First-principles data

bare (110) surface of rutile SnO2, surface Sn atom (bonded to 5 O, and to Cl of the adsorbate; 1.3 Å below the adsorbate-free surface's top heavy atom) beside reacted SiMe3Cl (split into C3H9Si (on O) and Cl (on Sn)), surface coverage 0.78 nm⁻² | HSE06 ΔSCF on r²SCAN+rVV10 geometries (remark: its lab check passed, but had no case like this; its calibration, in a metal, may not carry over; other products may be lower; less sure, as electrons probably drifted into a level that the hole pulls down) | Sn 3d5/2 binding energy (referenced to the vacuum level of the adsorbate-free surface, calibrated to one measured line): 493.41 eV